Compound	System	Method	Remark	P⊥ (E = 0, mid-film structure, vs. cubic fluorite) [μC cm⁻²]	mid-film electric displacement [μC cm⁻²]	εzz at the film center (relative to bulk at the same in-plane lattice) [%]	Average out-of-plane polar cation–anion displacement in the bulk [Å]
FE Hf₀.₅Zr₀.₅O₂(111) (Pca2_1) between (111)-oriented rhodium plates with no voltage across them	6 cation planes thick, ordered alloy, fcc Rh strained to fit the film, abrupt single-domain model, polarization counted from cubic fluorite, with 1/2 N added for each outermost cation at its top interface, polarized away from the top interface	r2SCAN+rVV10	not checked against measurements	26.4	24.9	0.1	0.17